Calculated properties

Calculations on AuLuGe [P6$_{3}$mc] with r2SCAN + spin-orbit coupling (remark: The undoped crystal's own electrons and holes change the coefficient by 10 μV/K or more up to 10²⁰ per cm³ at 300 K, up to 10²⁰ at 600 K and up to 10²⁰ at 900 K, and the second set's often at heavier doping and lower temperature too. Those values, of which some even have their sign reversed, hang on the overlap, and on giving electrons and holes the same relaxation time. r2SCAN can close a real gap) yield a S$_{undoped}$(300 K) with DOS scattering of 104 μV/K, a S$_{undoped}$(600 K) with DOS scattering of 65 μV/K and a S$_{undoped}$(900 K) with DOS scattering of 47 μV/K.